First-principles data

Cr4MoW3N8 (space group P-3m1) was studied in DFT (PBE) (remark: doubtful: the cell and its end members may not have kept one structure), where its mixing energy relative to CrMoN2 and CrWN2 in the P-3m1 structure equals -1.917 meV per atom.